DFT results

Compound & Space group & Case & observed & Method & Remark & Surface formation energy [J m-2] \\
\hline
silver lead vanadium oxide AgPb$_{4}$V$_{3}$O$_{12}$ & P$\bar{3}$, trigonal & (10$\bar{1}$0) face & - & r2SCAN & may be polar & 0.5 \\
tantalum silicide TaSi$_{4}$ & C222, orthorhombic & (0 0 1) face & - & r2SCAN & - & 0.2 \\
A15 Nb3Pt & Pm-3n & (210) surface & - & r2SCAN & - & 2.6 \\
YbNiSn intermetallic & Pnma, orthorhombic & (2 1 0) face, spin-unpolarized & - & r2SCAN & - & 1.1 \\
Ti9W9Re8Tc6 & Fm-3m & (331) surface & - & PBEsol & - & 3.4 \\
FePt (iron platinum) & I4$_{1}$/amd, tetragonal & (1 1 1) face & - & r2SCAN & - & 2.0 \\
Gd$_{2}$Zr$_{2}$O$_{7}$ (gadolinium zirconate) & Amm2, orthorhombic & (0 1 0) face & - & r2SCAN & perhaps lowered by a distortion & 1.2 \\
(1 1 $\bar{4}$) Al$_{7}$Mg$_{4}$Na$_{15}$O$_{30}$Sn$_{4}$ surface & C2, monoclinic & - & - & r2SCAN & may be polar & 1.4 \\
(1 1 0) CuO$_{9}$Sr$_{5}$ surface & P2/m, monoclinic & - & - & r2SCAN+U+rVV10 & - & 0.9 \\
thallium copper tin oxide Tl$_{4}$Cu$_{11}$Sn$_{3}$O$_{18}$ & C2/m, monoclinic & (2 0 $\bar{1}$) face & - & r2SCAN+U+rVV10 & may be polar & 0.8 \\
PdInSn intermetallic & Cmce, orthorhombic & (3 1 1) face & - & r2SCAN & - & 0.8 \\
CsBiTe2 & P63/mmc & (10-11) surface & - & r2SCAN+rVV10 & - & 0.3 \\
Hf$_{4}$ReOs$_{3}$ intermetallic & Im$\bar{3}$m, cubic & (2 1 1) face & - & r2SCAN & - & 3.1 \\
(2 1 1) SSeTi surface & Imma, orthorhombic & - & - & r2SCAN & - & 0.5 \\
diamond-cubic Ge & Fd-3m & (111) surface & surface energy 1.06 J/m² ((111) face, specific surface energy of cleavage plane, near liquid nitrogen temperature) & r2SCAN & - & 1.4 \\
silver cadmium sulfide Ag$_{2}$Cd$_{7}$S$_{8}$ & I$\bar{4}$m2, tetragonal & (1 0 0) face & - & r2SCAN+rVV10 & - & 0.5 \\
(2 1 1) B$_{2}$KNaO$_{10}$Te$_{2}$ surface & Pna2$_{1}$, orthorhombic & - & - & r2SCAN & may be polar & 0.9 \\
(C3AsN3BrF7)(C3AsN3F8)3 & P1 & (011) surface & - & r2SCAN+rVV10 & - & 0.1 \\
vanadium gallium nitride V$_{3}$Ga$_{2}$N$_{2}$ & P$\bar{6}$m2, hexagonal & (0001) face & - & r2SCAN & - & 1.4 \\
(0 0 1) La$_{8}$MoO$_{32}$PdTa$_{6}$ surface & P1, triclinic & - & - & r2SCAN & may be polar & 1.1 \\
(1 1 0) GeN$_{4}$Sr$_{4}$ surface & C2/c, monoclinic & - & - & r2SCAN & - & 0.9 \\
(01$\bar{1}$2) In$_{5}$O$_{18}$Sc$_{3}$Sn$_{2}$Zn$_{2}$ surface & P3, trigonal & - & - & r2SCAN & - & 1.4 \\
nickel aluminum titanium oxide NiAl$_{6}$TiO$_{12}$ & R3c, rhombohedral & (01$\bar{1}$5) face & - & r2SCAN & may be polar & 1.9 \\
calcium zirconium nitride CaZr$_{3}$N$_{4}$ & Pm$\bar{3}$m, cubic & (1 0 0) face & - & r2SCAN & - & 1.2 \\